Simulation summary

When the initial uptake of bis(ethylcyclopentadienyl)ruthenium after the inhibitor trimethylamine (100 Pa; a layer with a one-molecule gap in each cell wherever it stays) on Ru(0001) (bare) versus SiOCH, represented by methylated amorphous SiO₂ with 2.8 Si–CH₃ and 1.4 OH per nm² (10 Pa precursor partial pressure) is calculated with transition-state theory on r2SCAN+rVV10 (no better than guessing on published processes) (remark: this method missed its lab check on sticking probabilities; first steps on ideal surfaces, not a film's selectivity; one patch of a glass that a learned potential made; the limits are for a further step that takes 1 s or no time; the slab may have a lower form; this approach missed its lab check on selectivity; uptake on Ru(0001) may be too high; uptake on SiOCH may be too high), the lower limit of log10 of the uptake rate on Ru(0001) over that on SiOCH (150 °C) is 18.8 and the upper limit of log10 of the uptake rate on Ru(0001) over that on SiOCH (150 °C) is 22.8.